Simulation summary

According to r²SCAN, IrPdIn2 (Fm-3m) has a bare conduction-electron plasma energy Ep of 6.83 eV, a first (lowest) plasmon energy of 12.70 eV, a plasmonic quality factor −ε1/ε2 at 633 nm of 0.32, a fraction of incident sunlight absorbed by an opaque specimen of 36 %, a luminous transmittance of a 10 nm thick film of 43 % and a mean imaginary dielectric constant ε₂ due to interband transitions at wavelengths of 800 to 2500 nm of 15.
According to r²SCAN, Tb2Rh3Si5 (C2/c) has a bare conduction-electron plasma energy Ep of 2.33 eV, a minimum Drude plasma frequency over polarization directions of 2.18 eV, a first (lowest) plasmon energy of 18.90 eV, a fraction of incident sunlight absorbed by an opaque specimen of 49 %, a luminous transmittance of a 10 nm thick film of 30 % and a hyperbolic bandwidth of 0.00 eV.
At the r²SCAN level, Mg4PdIn (I4/mcm) shows a bare conduction-electron plasma energy Ep of 5.63 eV, a minimum Drude plasma frequency over polarization directions of 5.23 eV, a first (lowest) plasmon energy of 10.94 eV, a plasmonic quality factor −ε1/ε2 at 633 nm of 1.8, a fraction of incident sunlight absorbed by an opaque specimen of 21 % and a luminous transmittance of a 10 nm thick film of 29 %.
At the r²SCAN level, Rh4GaSb (Cmcm) shows a bare conduction-electron plasma energy Ep of 3.21 eV, a minimum Drude plasma frequency over polarization directions of 2.11 eV, a first (lowest) plasmon energy of 20.46 eV, a plasmonic quality factor −ε1/ε2 at 633 nm of 0.08, a fraction of incident sunlight absorbed by an opaque specimen of 38 % and a luminous transmittance of a 10 nm thick film of 16 %.
At the r²SCAN level, Ta (Im-3m) shows a bare conduction-electron plasma energy Ep of 8.85 eV, a first (lowest) plasmon energy of 21.90 eV, a plasmonic quality factor −ε1/ε2 at 633 nm of 0.74, a fraction of incident sunlight absorbed by an opaque specimen of 32 %, a luminous transmittance of a 10 nm thick film of 48 % and a mean imaginary dielectric constant ε₂ due to interband transitions at wavelengths of 800 to 2500 nm of 5.1. In experiments on Ta (Im-3m), the plasma energy is 6.2 eV.
According to r²SCAN, Co7Pd (P-6m2) has a bare conduction-electron plasma energy Ep of 6.32 eV, a minimum Drude plasma frequency over polarization directions of 6.17 eV, a plasmonic quality factor −ε1/ε2 at 633 nm of 0.29, a fraction of incident sunlight absorbed by an opaque specimen of 30 %, a luminous transmittance of a 10 nm thick film of 13 % and a hyperbolic bandwidth of 0.00 eV.
At the r²SCAN level, BaCaGa2 (Cmcm) shows a bare conduction-electron plasma energy Ep of 1.55 eV, a minimum Drude plasma frequency over polarization directions of 1.05 eV, a first (lowest) plasmon energy of 9.87 eV, a fraction of incident sunlight absorbed by an opaque specimen of 51 %, a luminous transmittance of a 10 nm thick film of 26 % and a hyperbolic bandwidth of 0.00 eV.
At the r²SCAN level, CrNi5 (Cmmm) shows a bare conduction-electron plasma energy Ep of 4.08 eV, a minimum Drude plasma frequency over polarization directions of 3.61 eV, a first (lowest) plasmon energy of 11.85 eV, a plasmonic quality factor −ε1/ε2 at 633 nm of 0.44, a fraction of incident sunlight absorbed by an opaque specimen of 31 % and a luminous transmittance of a 10 nm thick film of 17 %.